DFT results

Al2Hf3 (space group #136), (1 0 0)-oriented surface, 7.5 Å film / r2SCAN+SOC / DOS within ~0.2 eV of EF: 1.016 states/eV per atom
FeNaCs2H6 (space group #164) / hybrid DFT (HSE06) (remark: doubtful: the run may have ended in a false, metastable or unconverged electronic or spin state) / DOS within ~0.2 eV of EF: 0.470 states/eV per atom / spin polarization P close to the Fermi level: -100 %
AuTi6As2 (space group #189), (10-10)-oriented surface, 18.2 Å film / DFT-PBEsol / DOS within ~0.2 eV of EF: 1.067 states/eV per atom
Fe2Ti4As3 (space group #38), (0 1 0)-oriented surface, 22.1 Å film / r2SCAN+rVV10 (remark: doubtful) / DOS within ~0.2 eV of EF: 0.548 states/eV per atom / spin polarization P close to the Fermi level: -30.42 % / max. atomic spin moment ms: 3.024 μ_B
Pd2PtGe4 (space group #166), (11-20)-oriented surface, 9.8 Å film / optB88-vdW / DOS within ~0.2 eV of EF: 0.364 states/eV per atom
In2Pd, (111)-oriented slab, about 7 Å thick, with Zn for the outermost In / DFT-PBEsol (remark: doubtful) / DOS within ~0.2 eV of EF: 0.364 states/eV per atom
Mo2Y2Ge2C (space group #12) / DFT-PBEsol / DOS within ~0.2 eV of EF: 0.279 states/eV per atom / Hill-averaged shear modulus GH: 71.25 GPa / polycrystalline Young's modulus (Hill): 182.8 GPa / Hill-averaged Poisson ratio: 0.283 / polycrystalline longitudinal sound velocity: 5.761 km s⁻¹ / transverse sound velocity vt of the polycrystalline aggregate: 3.170 km s⁻¹
BiAuPd2, (110)-oriented slab, about 9 Å thick, with Ag for the outermost Au / DFT-PBEsol (remark: doubtful) / DOS within ~0.2 eV of EF: 0.459 states/eV per atom
ZrAuZn2 (space group Fm-3m), (110) surface, 9.0 Å film / hybrid DFT (HSE06) (remark: doubtful) / DOS within ~0.2 eV of EF: 0.388 states/eV per atom
Ni2Ag2In5Bi (space group P3m1) / optPBE-vdW / DOS within ~0.2 eV of EF: 0.482 states/eV per atom
Cu2Au3 (space group #12) / DFT-PBEsol / DOS within ~0.2 eV of EF: 0.287 states/eV per atom
NbMoSe2Te2 (space group Cm) / HSE06+D3(BJ) / DOS within ~0.2 eV of EF: 0.371 states/eV per atom
Co3Cu5 (space group R-3m), (11-20) surface, 4.9 Å film / DFT-PBEsol / DOS within ~0.2 eV of EF: 0.882 states/eV per atom / spin polarization P close to the Fermi level: -50.39 % / max. atomic spin moment ms: 1.840 μ_B
Ru2NiAl3 (space group P4/mmm), (110) surface, 6.3 Å film / MGGAC / DOS within ~0.2 eV of EF: 0.462 states/eV per atom
Sn6Cu3Co (space group #14), (0 0 1)-oriented surface, 13.7 Å film / DFT (r2SCAN) / DOS within ~0.2 eV of EF: 0.428 states/eV per atom
Al2GaLa2Ge (space group #187), (11-20)-oriented surface, 6.5 Å film / optB88-vdW / DOS within ~0.2 eV of EF: 0.909 states/eV per atom